Ag2InGeSe4 (space group Pmn21) by r²SCAN+rVV10 -> occupied Ge 4s band center relative to the Fermi level -9.24 eV, Ge 4p electron count per atom (filled states) 2.1, Se 4p electron count per atom (filled states) 4.6, occupied Se 4p band center relative to the Fermi level -3.65 eV
Ba8RhAs3Br4 (space group R-3m) by r²SCAN+rVV10 -> energy above the convex hull 0.0 meV per atom, cohesive energy 4.12 eV/atom, calculated density 4.88 g/cm3
Ca10Al6Si13N30 (space group P1) by r2SCAN -> me* (DOS) 1.6 m_e, effective density of states at the conduction band edge at 300 K 4.9e+19 cm⁻³, energy separation between the two lowest conduction bands 0.24 eV, effective hole mass 23 m_e, hole density-of-states effective mass 10 m_e, Nv at 300 K 8e+20 cm⁻³
Dy5Tl3 (space group P6_3/mcm) by r2SCAN -> average QTAIM charge of Dy 1.23 e, average QTAIM charge of Tl -2.05 e
Tl5AsTe (space group P21/m) by r²SCAN+rVV10 -> formation energy from the elements -0.12 eV/atom
Ca5Al2Sn (space group I4/mcm) by r2SCAN -> dNN(Al–Al) 2.57 Å, shortest Ca–Al bond length 3.21 Å, shortest Ca–Sn bond length 3.42 Å
AgCrZrSe4 (space group Imma) by r2SCAN -> hole effective mass along the b axis 0.45 m_e, effective hole mass along the crystallographic c axis 0.67 m_e, hole effective mass along [100] 0.88 m_e
K2MnSi3O8 (space group P1) by HSE06 -> calculated Eg (direct) 4.04 eV
Ag8Au2Zn3 (space group P-1) by r2SCAN -> Bader volume averaged over Ag sites 18.0 Å³, Bader volume averaged over Au sites 20.4 Å³, Bader volume averaged over Zn sites 14.0 Å³
Cu10Te4S13 (space group Cm) by HSE06 -> calculated E_gap 1.25 eV
ScCo6P4 (space group P-6m2) by r2SCAN -> G-modulus 111 GPa, Young's modulus of elasticity 284 GPa, Poisson ratio 0.28, calculated density 6.99 g/cm3, inverse volume compressibility 216 GPa, Ranganathan–Ostoja-Starzewski anisotropy index 0.18
Ag2BiAsTe4 (space group P2/m) by r²SCAN+rVV10 -> absorption cross section per unit volume of a small sphere in water from 400 to 700 nm 5.7 μm²/μm³, absorption cross section per unit volume of a small sphere in water from 700 to 1350 nm 0.98 μm²/μm³
Cu2Ta3S6 (space group Cmc2_1) by r2SCAN -> product of resistivity and electron mean free path along the least favourable axis 60.6 ×10⁻¹⁶ Ω m²
Sr3Au2 (space group P4/mbm) by r2SCAN -> DOS at the Fermi level (SOC included) 0.73 per eV per atom
Ba6AgTe2I3 (space group C2/m) by r²SCAN+rVV10 -> net magnetic moment μ 0.00 μB per atom
Zr6Rh5Pt (space group Immm) by r2SCAN -> free-carrier plasma energy without interband screening 4.56 eV, lowest unscreened intraband plasma energy over electric-field directions 3.97 eV, first (lowest) plasmon energy 11.62 eV, localised surface plasmon Q factor (−ε1/ε2) for 633 nm light 0.45, opaque-surface solar absorptance α_sol 38 %, VLT (10 nm film) 42 %